formula	case	method	remark	electronic energy of reaction [eV]	reaction free energy at 200 °C with each gas at 1 bar [eV]	reaction free energy at 300 °C with each gas at 1 bar [eV]	reaction free energy at 400 °C with each gas at 1 bar [eV]
the reaction 1/2 [Cu(iPr-amd)]2(g) → Cu(s) + 1/2 HiPr-amd(g) + 1/2 CH3CH(CH3)NC(CH3)NC(CH3)CH3(g)	HiPr-amd: N,N'-diisopropylacetamidine, iPr-amd: N,N'-diisopropylacetamidinate	RPBE//rev-vdW-DF2	this method missed its lab check, putting depositions too far uphill	-0.32	-0.89	-1.00	-1.11
reaction TiCl4(g) + 6 SiH2I2(g) → TiSi2(s) + 4 SiClI3(g) + 6 H2(g)	-	r2SCAN+rVV10//rev-vdW-DF2	this method missed its lab check, putting depositions too far uphill	0.01	-1.19	-1.40	-1.62
the reaction NiCp2(g) + HCHO(g) → Ni(s) + 2 CpH(g) + CO(g)	-	RPBE//rev-vdW-DF2	this method missed its lab check, putting depositions too far uphill	-0.60	-1.35	-1.50	-1.64
reaction WH2Cp2(g) + 2 NH3(g) → W(s) + 4 C2H4(g) + 2 HCN(g)	-	RPBE//rev-vdW-DF2	this method missed its lab check, putting depositions too far uphill	2.60	-0.22	-0.76	-1.30
reaction 1/2 [ScCl3]2(g) + 4 SiH4(g) → ScSi(s) + 3 SiH3Cl(g) + 7/2 H2(g)	-	optB88-vdW//rev-vdW-DF2	this method missed its lab check, putting depositions too far uphill	1.37	0.28	0.07	-0.15
reaction ZrI4(g) + 4 SiH4(g) → ZrSi2(s) + 2 SiI2(g) + 8 H2(g)	-	RPBE//rev-vdW-DF2	this method missed its lab check, putting depositions too far uphill	3.11	0.06	-0.51	-1.10
reaction Mo(PhEt)2(g) → Mo(s) + PhEt(g) + cyclo[C(CHCH2)CHCHCHCHCH](g) + H2(g)	PhEt: ethylbenzene	RPBE//rev-vdW-DF2	this method missed its lab check, putting depositions too far uphill	-0.51	-2.34	-2.68	-3.02
reaction 5 AlH3(N(CH3)3)(g) + ZrBr4(g) → ZrAl3(s) + 2 AlHBr2(g) + 5 N(CH3)3(g) + 13/2 H2(g)	-	r2SCAN+rVV10//rev-vdW-DF2	this method missed its lab check, putting depositions too far uphill	0.60	-4.13	-5.04	-5.95
reaction MoO2Br2(g) + 3 SiCl4(g) + 8 H2(g) → MoSi2(s) + SiBr2(g) + 12 HCl(g) + 2 H2O(g)	-	r2SCAN+rVV10//rev-vdW-DF2	this method missed its lab check, putting depositions too far uphill	8.65	6.38	5.83	5.30
reaction 2/3 ScSi(s) + SiH2I2(g) → 2/3 ScI3(s) + 5/3 Si(s) + H2(g)	-	optB88-vdW//rev-vdW-DF2	not checked against measurements	-2.22	-1.92	-1.86	-1.81
the reaction 5 Ti(N(CH3)2)4(g) + 3 SiCl4(g) → Ti5Si3(s) + 20 CH3NCH2(g) + 4 H2(g) + 12 HCl(g)	-	r2SCAN+rVV10//rev-vdW-DF2	this method missed its lab check, putting depositions too far uphill	39.19	16.53	12.51	8.47
reaction 2 Hf(N(CH3)2)4(g) + SiHCl3(g) → Hf2Si(s) + 8 CH3NCH2(g) + 3 H2(g) + 3 HCl(g)	-	RPBE//rev-vdW-DF2	this method missed its lab check, putting depositions too far uphill	11.47	2.79	1.27	-0.27
reaction 5 Al(CH3CH(CH2)CH3)3(g) + NiCp2(g) → NiAl3(s) + 2 Al(CH3CH(CH2)CH3)2Cp(g) + 11 CH3C(CH2)CH3(g) + 11/2 H2(g)	-	rev-vdW-DF2	this method missed its lab check, putting depositions too far uphill	4.42	-5.88	-7.71	-9.54
reaction CoCp2(g) + 10 O2(g) → Co(s) + 10 CO2(g) + 5 H2(g)	-	optB88-vdW//rev-vdW-DF2	this method missed its lab check, putting depositions too far uphill	-41.33	-43.76	-44.16	-44.58
reaction Ru(dmpd)2(g) + 7/6 O2(g) → Ru(s) + 11/6 Hdmpd(g) + 7/6 CO2(g)	Hdmpd: 2,4-dimethyl-1,3-pentadiene, dmpd: 2,4-dimethylpentadienyl	optB88-vdW//rev-vdW-DF2	this method missed its lab check, putting depositions too far uphill	-5.69	-6.66	-6.87	-7.07
the reaction Rh(acac)(cod)(g) → Rh(s) + 11/2 C2H2(g) + 2 CO(g) + 4 H2(g)	acac: acetylacetonate, cod: 1,5-cyclooctadiene	optB88-vdW//rev-vdW-DF2	this method missed its lab check, putting depositions too far uphill	16.29	6.98	5.36	3.72
reaction Ti(CH3CH(CH3)O)4(g) → Ti(s) + 3 CH3C(CH3)O(g) + CH3CH2CH3(g) + H2O(g)	-	r2SCAN+rVV10//rev-vdW-DF2	this method missed its lab check, putting depositions too far uphill	6.13	2.61	1.95	1.29
reaction Ti(N(CH3)2)3Cp(g) + SiCl4(g) + 8 H2(g) → TiSi(s) + 3 HCN(g) + 8 CH4(g) + 4 HCl(g)	-	r2SCAN+rVV10//rev-vdW-DF2	this method missed its lab check, putting depositions too far uphill	1.58	-2.17	-3.03	-3.86
reaction ScCp3(g) + 63/5 Al(CH3)2Cl(g) → Al3Sc(s) + 33/10 AlCp(g) + 63/10 Al(CH3)Cl2(g) + 3/2 H2(g) + 87/5 CH3(g)	-	optB88-vdW//rev-vdW-DF2	this method missed its lab check, putting depositions too far uphill	36.95	26.07	24.20	22.35
reaction Mo2N(s) + MoBr4(g) → 2 MoBr2(s) + MoN(s)	-	optB88-vdW//rev-vdW-DF2	this method missed its lab check, putting depositions too far uphill	-2.78	-1.51	-1.26	-1.01
reaction Hf(N(CH3)2)4(g) + 1/2 Si2H6(g) → HfSi(s) + 4 CH3NCH2(g) + 7/2 H2(g)	-	r2SCAN+rVV10//rev-vdW-DF2	this method missed its lab check, putting depositions too far uphill	5.34	0.86	0.07	-0.72
overall reaction 5 Mo(C6H6)2(g) + 3 SiH3N(CH3)2(g) → Mo5Si3(s) + 10 C6H6(g) + 3 CH3NCH2(g) + 6 H2(g)	-	optB88-vdW//rev-vdW-DF2	this method missed its lab check, putting depositions too far uphill	-6.46	-14.38	-15.89	-17.40
reaction Ni(iPr-amd)2(g) + 2 SiH4(g) → NiSi2(s) + 2 CH3CH(CH3)NCHCH3(g) + 2 CH3CHCH2(g) + H2(g) + 2 NH3(g)	iPr-amd: N,N'-diisopropylacetamidinate	RPBE//rev-vdW-DF2	this method missed its lab check, putting depositions too far uphill	-2.95	-6.07	-6.74	-7.41
reaction Pt(CH2CHCH2)2(g) → Pt(s) + 7/2 C(s) + 5/2 CH4(g)	-	optB88-vdW//rev-vdW-DF2	this method missed its lab check, putting depositions too far uphill	-4.19	-5.02	-5.17	-5.32